{"compound": "tetragonal CoGe2LaMn", "space_group": "I-4m2, tetragonal", "method": "r2SCAN", "Co–Ge nearest-neighbor distance [Å]": 2.47, "Mn–Ge nearest-neighbor distance [Å]": 2.47, "La–Ge nearest-neighbor distance [Å]": 3.23}
{"compound": "triclinic Ac4Co3FeO12", "space_group": "P-1, triclinic", "method": "r2SCAN+U shifted to the HSE06 gap", "zero-frequency electronic refractive index": 2.60, "high-frequency dielectric constant": 6.74, "refractive index at 589 nm": 3.09, "zero-frequency electronic birefringence Δn(0)": 0.140, "birefringence at a wavelength of 589 nm": 0.411, "E_onset (direct absorption, α = 1/μm) [eV]": 2.31}
{"compound": "monoclinic CoF3", "space_group": "C2/m, monoclinic", "method": "r2SCAN+U+rVV10 shifted to the HSE06 gap", "refractive index n for 589 nm light polarised at 44° to the c axis": 1.55, "real part of the refractive index for E ∥ b at 589 nm": 1.65, "principal refractive index at 589 nm (26° from a)": 1.78, "experiment": "CoF3 (R-3c): refractive index = 1.703 (at 589 nm, in the basal plane)"}
{"compound": "orthorhombic Sc3Se4Y", "space_group": "Cmmm, orthorhombic", "method": "r2SCAN", "interband ε2 at 0.5 eV": 8.2, "interband ε2 at 0.75 eV": 3.7, "interband ε2 at 1 eV": 3.0, "interband ε2 at 1.25 eV": 2.5, "interband ε2 at 1.5 eV": 2.2, "interband ε2 at 2 eV": 2.1}
{"compound": "orthorhombic AgPdSc", "space_group": "Cmcm, orthorhombic", "method": "r2SCAN", "average Bader charge of Sc [e]": 1.61, "average Bader charge of Pd [e]": -1.21, "average Bader charge of Ag [e]": -0.40}
{"compound": "Ni2PtCu", "space_group": "Cmmm", "method": "r2SCAN", "resistivity–mean free path product along the worst axis [×10⁻¹⁶ Ω m²]": 8.83, "spin polarization of the current [%]": 8}
{"compound": "orthorhombic AuBa2S", "space_group": "Pmmn, orthorhombic", "method": "r2SCAN+rVV10", "average volume per atom [Å^3/atom]": 34.3}
{"compound": "monoclinic HgS4Sb2", "space_group": "C2/m, monoclinic", "method": "r2SCAN + SOC", "valence-band spin-splitting energy [meV]": 0.00, "α (VB spin splitting) [eV Å]": 0.00, "spin-splitting energy ΔE (CB) [meV]": 0.00, "conduction band spin splitting parameter αc [eV Å]": 0.00}
{"compound": "tetragonal Ir9NiV2", "space_group": "P4/mmm, tetragonal", "method": "r2SCAN", "V 3d orbital occupancy per atom": 3.8, "band center ε_3d − EF of occupied V states [eV]": -2.61, "Ni 3d orbital occupancy per atom": 8.7, "band center ε_3d − EF of occupied Ni states [eV]": -2.02, "Ir 5d orbital occupancy per atom": 7.9, "band center ε_5d − EF of occupied Ir states [eV]": -3.68}
{"compound": "monoclinic B4Ba5F2O12Zn2", "space_group": "C2/c, monoclinic", "method": "r2SCAN", "average QTAIM atomic volume of Ba [Å^3]": 23.8, "average QTAIM atomic volume of Zn [Å^3]": 10.5, "average QTAIM atomic volume of B [Å^3]": 1.6, "average QTAIM atomic volume of O [Å^3]": 15.5, "average QTAIM atomic volume of F [Å^3]": 14.7}
{"compound": "monoclinic Nb2PdTe5", "space_group": "C2/m, monoclinic", "method": "r2SCAN+rVV10", "E_form [eV per atom]": -0.49}
{"compound": "monoclinic C7H5Cl2NS", "space_group": "P21/c, monoclinic", "method": "r2SCAN+rVV10", "E_form [eV per atom]": -0.04}
{"compound": "La5Ga4", "space_group": "C2/m", "method": "r2SCAN", "N(EF) [per eV per atom]": 0.75}
{"compound": "Li3GdI2Br4", "space_group": "C2", "method": "r2SCAN+rVV10", "density of states effective mass for electrons [m_0]": 33, "effective density of states for electrons at room temperature [cm⁻³]": 4.7e+21, "spacing of the two lowest conduction bands in the spin channel of the CBM [eV]": 0.04, "absolute energy difference between the majority- and minority-spin conduction band edges [eV]": 0.82, "effective mass of a hole (m*h) [m_0]": 0.92, "hole DOS mass mdh [m_0]": 1.1}
{"compound": "tetragonal CuIn2S4", "space_group": "I-4, tetragonal", "method": "r2SCAN", "magnetic moment on the copper atom [Bohr magnetons]": 0.30, "magnetic moment on the sulfur atom [Bohr magnetons]": 0.08}
{"compound": "orthorhombic CsCuS2TeZr", "space_group": "Cmcm, orthorhombic", "method": "r2SCAN+rVV10", "average Bader charge of Cs [e]": 0.80, "average Bader charge of Cu [e]": 0.30, "average Bader charge of Zr [e]": 2.05, "average Bader charge of Te [e]": -0.83, "average Bader charge of S [e]": -1.16}